Simulation summary

compound & space group & case & theory & remark & result \\
\hline
gas-phase reaction CoCp2 + Si(OH)3(Si(OH)3) → Co(Si(OH)3)Cp + Si(OH)3(cyclo[CHCHCHCHCH]) & - & second reactant: a molecular model of an oxygen vacancy, which is an Si-Si bond; surface modeled: silica & ωB97X-D3(BJ) & a ground state's spin is unsure & Co-Si distance (new bond in the first product) 2.36 Å; Co-Si Mayer bond order (new bond in the first product) 0.95; Hirshfeld charge on the Co in the first product 0.26 e \\
bixbyite In2O3 & Ia-3 & interstitial N, net spin 0 μB at charge +3 and 1 μB at charge +2 & HISS & such values missed their lab check & vertical emission energy if radiative (electron capture at charge +3) 0.56 eV \\
amorphous phase of In-Ga-Zn-O with 3:1:1 cation stoichiometry & - & In atom (bonded to 5 O; 3.84 Å from the defect) at an O vacancy holding one H (charge +1; as H on metal; the missing O was bonded to 2 In and 1 Ga; nearest metals Ga at 1.8 Å, In at 2.1 Å, In at 2.6 Å, In at 3.2 Å and In at 3.7 Å) & DFT (r2SCAN) & not checked against measurements; a learned potential made the glass; without the cell's charged background, about 0.2 eV higher per unit of positive charge; with the core hole its sign may differ & initial-state In 1s binding-energy shift (relative to its element's mean in the defect-free film) 0.41 eV; initial-state In 1s binding-energy shift (relative to the same atom without the defect) 0.25 eV \\
the aqueous cleavage of the Al-N bond of AlCl2(H2O)-NH2 (a cluster model of AlN) by water & - & 3 further explicit waters, in pure water, hydrolysis & ωB97M-V/C-PCM//B3LYP-D4 & this method missed its lab check; the metal has fewer neighbors than in many solids, so may react far more easily than its film; the metal may hold too few waters; ωB97M-V's barriers on metals are below measured ones & Gibbs energy barrier at 25 °C (largest rise from the reactants or any minimum reached first) 45.4 kJ/mol; log10 of the Eyring rate per bond in s⁻¹ (25 °C, in pure water) 4.8 \\
gaseous GeHFCl & - & name: chlorofluorogermyl radical & binary-encounter-Bethe (BEB) theory on G0W0 levels//ωB97X-D3(BJ) & not checked against measurements & total electron-impact ionization cross section at 10 eV 0.0100 Å²; total electron-impact ionization cross section at 12 eV 0.174 Å²; total electron-impact ionization cross section at 15 eV 0.950 Å²; total electron-impact ionization cross section at 20 eV 2.75 Å²; total electron-impact ionization cross section at 30 eV 5.34 Å²; total electron-impact ionization cross section at 50 eV 7.46 Å² \\
lone Au adatom at a square-microfaceted A step on Ti(0001) & - & - & transition-state theory on r2SCAN+rVV10 with PBEsol's prefactor & this method missed its lab check on barriers & rate per path of hopping on the terrace (25 °C) 5.1e+10 s⁻¹ \\
cubic gallium arsenide & - & titanium in an interstitial position, charge +1, spin 3/2, about Td symmetry, nucleus: Ti with 4 Ga at 2.63 Å and 6 As at 2.85 Å, part of the defect and with the most spin & DD-PBE0 on HSE06 geometries & transition-metal guests' couplings missed their lab check; much of the isotropic part may be the PAW potential's error; the orbital term is left out, and may be large & isotropic ⁴⁷Ti hyperfine coupling a 17.0 MHz \\
bixbyite lanthanum oxide & - & ruthenium in an interstitial position & DD-RSH-CAM & - & distance from the Ru atom to its nearest neighbour, O (charge +5) 1.94 Å; distance from the Ru atom to its nearest neighbour, O (charge +4) 1.93 Å; distance from the Ru atom to its nearest neighbour, O (charge +3) 2.10 Å; distance from the Ru atom to its nearest neighbour, O (charge +2) 2.19 Å; distance from the Ru atom to its nearest neighbour, O (charge +1) 2.23 Å; distance from the Ru atom to its nearest neighbour, O (charge 0) 2.13 Å \\
hydroxylated β-Ga2O3(010), with 5.8 terminal OH and 5.8 bridging OH per nm² & - & band of the torsion of OH bonded to Ga (mixed with the Ga-O stretch of OH bonded to two Ga; the lower in wavenumber of 2 such; 2 modes per cell), 1.4 nm² cell & r2SCAN+rVV10 & such values missed their lab check in r2SCAN+rVV10; noisy force constants; less sure, as it couples to atoms that were held & harmonic wavenumber (intensity-weighted mean) 441 cm-1 \\
aminated monoclinic HfO2(001), with 3.8 bridging NH2 and 3.8 bridging OH per nm², then modified (added HCl: 5.7 per nm²) & - & recoil ejection of Cl from the surface, kick along the outward normal to the Cl atom, which has no covalent bonds to the surface and lies 0.08 Å below the highest atom, 1.06 nm² cell at 0 K, one trajectory after a recoil of 1.248 eV, the departing fragment being the kicked atoms with any ligands that hung on them, less any that have broken away & r2SCAN molecular dynamics & may be off, as the trajectory didn't conserve energy well & greatest force pulling the departing fragment back 0.87 eV/Å; rise of the departing fragment at the greatest force 3.53 Å \\
CH2CCHC(CH2)O adsorbed on Al/Cu-terminated η2-CuAl(001) (axes b < c < a) & - & - & RPBE//rev-vdW-DF2 & the same calculation in rev-vdW-DF2 missed its lab check & formation energy (against CH4(g), H2O(g) and H2(g)) 6.34 eV \\
splitting of surface-bound TaCl$_5$ into adsorbed TaCl$_4$ and one chlorine adatom on the silicon-terminated (10$\bar{1}$2) face of TaSi$_2$ precovered with 17.7 tantalum atoms per square nanometer & - & in-plane cell area 1.53 nm² & r2SCAN+rVV10//rev-vdW-DF2 & the same calculation in rev-vdW-DF2 missed its lab check on clean surfaces' barriers; the surface itself rearranges; an adsorbed state may be short-lived; it may split as it lands; the layer has a lower arrangement that the search missed & activation barrier from the adsorbed reactant 0.13 eV \\
HfO$_2$ with the monoclinic P21/c structure, Lu acceptors on 6.25% of the cation sublattice, O-site vacancies (1.56%) providing charge compensation & - & coherent with the (001) plane of the polar phase at +2% biaxial strain, in its own most stable orientation, one SQS supercell (Hf$_{30}$Lu$_2$O$_{63}$) & DFT (LDA) & not checked against measurements & shortest edge of the pseudocubic cell 5.087 Å; middle edge of the pseudocubic cell 5.087 Å; longest edge of the pseudocubic cell 5.292 Å \\
Si-rich a-SiN:H with 13 at.% H (Si$_{52}$N$_{56}$H$_{16}$ model) & - & reaction Si-H + H2 → Si-H + H2 of one molecule with one Si-H bond, at one 1.49 Å bond picked for a low transition state, with the attacked Si bonded to 1 H, 2 N and 1 Si, and the leaving H to 1 Si & r2SCAN+rVV10 & not checked against measurements; the glass is a bond-switching model & energy of the molecule beside the bond before it reacts (relative to the free gas and the empty glass) -0.10 eV \\
gallium aluminum nitride GaAl$_7$N$_8$ & Cm & potassium in an interstitial position, ordered alloy, chemical potentials referenced to the elemental phases & rev-vdW-DF2 with HSE06 band edges & a lower state may be missing; not checked against measurements & formation energy with Fermi level in mid gap 8.03 eV; most stable charge with Fermi level in mid gap 1 e \\
(0001) surface of β-Si$_3$N$_4$ bearing 6.0 NH$_2$ and 6.0 NH per square nanometer & - & band of the torsion of NH2 bonded to Hf (mixed with the wag of NH2 bonded to Hf; rock of NH2 bonded to Hf; one mode per cell) at the reacting site after the step N-Hf(NH2)(NEtMe)2* + NH3 → N-Hf(NH2)2(NEtMe)* + HNEtMe (earlier: Hf(NEtMe)4 binds at N-H and loses NEtMe as HNEtMe, then NH3 replaces the grafted group's NEtMe with NH2, releasing HNEtMe), in-plane cell area of 1.5 nm² & DFT-PBEsol & not checked against measurements; the product may have lower forms; less sure, as it couples to atoms that were held; rough, from few k-points & infrared intensity (per cell, summed over both in-plane directions) 54 km/mol \\
exchange reaction RuHCl(CO)$_3$(g) + BH$_3$(g) → RuH$_2$(CO)$_3$(g) + BH$_2$Cl(g) & - & - & ωB97M-V//ωB97X-D3(BJ) & not checked against measurements & reaction enthalpy at 298 K -7.6 kJ/mol; Gibbs energy of reaction at 100 °C and 1 bar -13.7 kJ/mol; Gibbs energy of reaction at 200 °C and 1 bar -15.6 kJ/mol; Gibbs energy of reaction at 300 °C and 1 bar -17.5 kJ/mol; Gibbs energy of reaction at 400 °C and 1 bar -19.5 kJ/mol \\
one oxygen atom introduced into the amorphous Ni$_{60}$Nb$_{40}$ structure & - & mean of the per-cell values & DFT (r2SCAN) & not checked against measurements; an unconverged hop may be higher; a most stable site has a host atom moved to another place, and a lower one may have been missed; a learned potential made the glass & zero-point correction to the activation energy of diffusion -0.01 eV \\
H-covered Ge(001)-2×1, with its top layer of Si & - & band of the rock of SiH2 bonded to two Ge (2 modes per cell) at the reacting site before the step H* + H* → H2(g) (with both atoms from the first of two neighbouring top atoms that aren't dimerised (SiH-H and SiH-H); each site atom also has an outer H), in-plane cell area of 2.6 nm² & DFT-PBEsol & not checked against measurements & infrared intensity (per cell, field normal to the surface) 0.0 km/mol \\
the reaction AlH2Cl* → AlHCl* + H* on Al-terminated D023-ZrAl3(110) & - & - & r2SCAN+rVV10//rev-vdW-DF2 & the same calculation in rev-vdW-DF2 missed its lab check & activation barrier from the adsorbed reactant 0.41 eV; energy of the transition state relative to the gas-phase reactant -1.99 eV \\
gadolinium and fluorine co-doped monoclinic HfO$_2$ (P21/c) with cation-site and anion-site dopant fractions of 12.5% and 6.25% respectively & - & stress-free, Hf$_{28}$Gd$_4$O$_{60}$F$_4$ SQS supercell, one configuration & hybrid DFT (HSE06) & not checked against measurements & shortest edge of the pseudocubic cell 5.201 Å; middle edge of the pseudocubic cell 5.209 Å; longest edge of the pseudocubic cell 5.358 Å \\
bare Ir(111) & - & ordered monolayer of the amine C6H7N (R-NH2 → RNH2*, R = phenyl), 5.24 molecules per nm², 2 per cell & r2SCAN+rVV10 on rev-vdW-DF2 geometries & this kind of calculation missed its lab check; such changes were mostly too negative; not every molecule is bonded to the surface & change in work function on coating -2.23 eV \\
non-crystalline ZrF$_4$ & - & reaction Zr(acac)4* → Zr vacancy + Zr(acac)4(g) at a top Zr atom (originally bonded to 6 F), surface area of 1.39 nm² per cell & RPBE//r2SCAN+rVV10 & not checked against measurements; a state may be metastable; crowded by its periodic images; one site of one small amorphous model & desorption energy of the etch product -1.56 eV \\
tantalum nitride (TaN) & P$\bar{6}$m2 & calcium-for-tantalum substitution, rich limits from the elemental reference phases or the onset of spontaneous vacancy formation, neglecting secondary compound phases & RPBE on r2SCAN geometries & not checked against measurements; a structure wasn't relaxed in its final electronic state & solution energy (Ta-rich, Ca from bulk Ca) 2.78 eV; solution energy (N-rich, Ca from bulk Ca) 0.89 eV \\